Calculations on Pb4Mg2Se5Te (P3m1) with hybrid DFT (HSE06) yield a calculated band gap of 1.48 eV.

With DFT (PBEsol), we obtain for MoNbGe4 (C2/m) a calculated band gap of 0.00 eV.

Calculations on famatinite (Cu3SbS4) (uniaxial strain ∥ [100]: -2%) with r2SCAN+D3(BJ)+SOC yield a calculated band gap of 0.00 eV. As measured, unstrained Cu3SbS4 (famatinite, I-42m) has a band gap of 0.74 eV (298 K).

Calculations on CdFrCl3 (P63/mmc) with hybrid DFT (HSE06) yield a calculated band gap of 5.03 eV.

With DFT (r2SCAN), we obtain for In2GaAlSb4 (Cm) a calculated band gap of 0.31 eV.

Calculations on MgCdZnSeS2 (C2) with DD-r2SCANH yield a calculated band gap of 3.37 eV.

Calculations on AlNbO4 (I-4m2) (+2% biaxial strain in the (001) plane) with hybrid DFT (HSE06) yield a calculated band gap of 3.08 eV.

With HSE12s, we obtain for MoTl2O2S2 (C2/c) (constrained to the K2MoO2S2 lattice) a calculated band gap of 2.72 eV.